First-principles data

formula  space group  system  method  remark  result
ordered ZnSe0.5Te0.5  I-42d  (110) slab, 6.2 Å film  r2SCAN+rVV10  -  electron affinity (EA) 3.61 eV
CsHgBrI2  P21/m  (001) slab, 8.2 Å film  HSE06  -  ionization potential (IP) 6.51 eV
Y2BiO2 (yttrium bismuth oxide)  I4/mmm  -  r²SCAN  -  DOS near EF (about ±0.4 eV) 0.133 states/eV per atom
Zr2TiGeO8  Cmm2  neutral Ge_Zr (site 1 of 2), 24-atom cell, from the pure elements  vdW-DF3-opt1  -  defect formation enthalpy ΔHf 6.03 eV
IrNi2Sb6  P-31m  (11-20) surface, 6.6 Å film  HSE06  doubtful: it includes the strain energy of another functional's geometry  surface energy γ 1.14 J/m2
Ac2SiBr2  P-3m1  2D form, 1 layer  N12  doubtful: it includes the strain energy of another functional's geometry  formation energy -1.35 eV atom⁻¹
ordered Na0.25Li0.75H3Si2O6  P1  -  PBEsol  doubtful: the cell isn't fully relaxed  formation energy -2.12 eV atom⁻¹
SrSnS2 (strontium tin sulfide)  Pmn21  (100) slab, 8.3 Å film  PBEsol  -  electron affinity (EA) 3.20 eV
Cs3Au2Br (cesium gold bromide)  P4/mmm  (110) slab, 11.9 Å film  vdW-DF2  -  ionization potential (IP) 4.47 eV
Cr2Pd2Ag3Au intermetallic  Fmmm  -  SevenNet-l3i5 (machine-learned potential)  doubtful: it relaxed to a cell whose proportions differ from the given one's by over 8%  transverse wave speed cT in a polycrystalline solid 1.907 km s⁻¹; Debye temperature (elastic) 249.2 K
Th2S2SeH2  -  sheet  HSE12  -  ionization potential (IP) 8.07 eV
FrCrSe2 (francium chromium selenide)  R3m  (11-20) slab, 3.9 Å film  r²SCAN  -  net magnetization 0.75 μB/atom
Ti3Si5C8  Pm  P_C (site 3 of 8), 1 in 16  PET-OMat-S (machine-learned potential)  -  ΔE_sub 0.63 eV
TiWP2 (titanium tungsten phosphide)  P-3m1  (11-20) slab, 11.2 Å film  HSEsol  -  calculated energy gap 0.00 eV
Ti6In2N (titanium indium nitride)  P-3m1  -  AM05  -  DOS near EF (about ±0.4 eV) 1.142 states/eV per atom
LaCo2SiP  I4mm  (100) slab, 5.9 Å film  PBEsol  -  E_vac − EF 3.88 eV
AgRhAl4Cu4 intermetallic  P4/m  -  PBEsol  -  ρ 7.255 g cm⁻³; avg. NN distance rNN 2.546 Å; lattice parameter along the a axis 6.601 Å; c lattice constant 3.009 Å; average distance d_avg from Rh to the 12 nearest atoms 2.682 Å; average distance d_avg from Ag to the 12 nearest atoms 2.764 Å
Ca4BiTe2I  I4/mmm  (100) slab, 15.8 Å film  vdW-DF2  -  electron affinity (EA) 3.14 eV
HfO2  Pca21  Sc substituting for Hf, 1 in 8  r²SCAN  doubtful  ΔE_sub 2.84 eV
Mo4GaGeC2  P-6m2  Sb_Ge, 1 in 4  optPBE-vdW  -  DOS near EF (about ±0.4 eV) 0.600 states/eV per atom
HfZr2TaSe8 (hafnium zirconium tantalum selenide)  C2/m  P_Se (site 4 of 4), 1 in 16  r2SCAN+D3(BJ)  -  DOS near EF (about ±0.4 eV) 0.297 states/eV per atom
ordered Cs0.75K0.25Cl  Cmmm  neutral Cs_K, 32-atom cell, from the pure elements  LDA  -  defect formation enthalpy ΔHf -0.21 eV
Cs2TeI4  I4/mmm  (101) surface, 6.4 Å film  WC  -  ionization potential (IP) 4.92 eV
Mg3V2O8 (magnesium vanadium oxide)  Cmce  Bi_Mg (site 2 of 2), 1 in 6  PBEsol  -  total spin magnetic moment of the cell 1 μ_B; largest atomic spin magnetic moment 0.323 μ_B
zeta-V4C3  -  (11-20) slab, 5.8 Å film  r²SCAN  -  surface energy γ 3.40 J/m2
Ba4SbBiO  I4mm  -  HSE06  -  calculated largest energy gap near the Fermi level 1.198 eV; calculated energy gap between occupied and unoccupied states 1.198 eV
VGa2O4  Imma  neutral Ga vacancy (4-fold site), 28-atom cell, from the pure elements  HSE06  doubtful: it includes the strain energy of another functional's geometry  defect formation enthalpy ΔHf 1.29 eV
Po2Bi2S  R-3m  sheet, 2 layers  HSEsol  -  calculated lowest direct bandgap 0.821 eV
CdHgOSe  Pca21  (100) slab, 6.7 Å film  HSE06  doubtful: it includes the strain energy of another functional's geometry  surface energy γ 0.26 J/m2
TiSn2S2Se4  C2/m  2D form, 1 layer  rVV10  -  cleaving energy 0.37 J/m2
Mo2Ir3Co3 intermetallic  Pm  neutral Co_Ir (site 1 of 3), 32-atom cell  r²SCAN  -  DOS near EF (about ±0.4 eV) 0.616 states/eV per atom; spin polarization near the Fermi level 2.14 %; total spin magnetic moment of the cell 14.52 μ_B; largest atomic spin magnetic moment 1.462 μ_B
Rb2PuO2Cl4  C2/m  N_O, 25% N  mTASK  doubtful  calculated largest energy gap near the Fermi level 0.781 eV